We ran ωB97X-D3(BJ) on the first-order saddle point along the gas-phase silylation pathway from IrCl3 + SiH2Cl2 to Ir(SiHCl2)Cl2 + HCl (triplet pathway, step 2 of 2) and found that its iridium–chlorine distance for the bond that the reaction cleaves is 2.42 Å, its Ir-Cl Mayer bond order (bond broken by the reaction) is 0.68, its hydrogen–silicon distance for the bond that the reaction cleaves is 2.39 Å, its H-Si Mayer bond order (bond broken by the reaction) is 0.09, its d(Ir–Si) for the bond formed by the reaction is 2.31 Å and its Mayer bond order of the Ir–Si bond formed in the reaction is 0.94. We ran ωB97X-D3(BJ) on the gas-phase protolysis Ir(EtCp)(CO)2 + HCl → IrCl(CO)2 + EtCpH (EtCpH: 1-ethylcyclopentadiene) and found that its distance between the newly bonded Ir and Cl atoms in the first product is 2.23 Å, its Ir-Cl Mayer BO (bond formed, product 1) is 0.98, its q_Hirshfeld(Ir) in product 1 is 0.11 e, its distance between the newly bonded H and C atoms in the second product is 1.11 Å and its H-C Mayer BO (bond formed, product 2) is 0.92.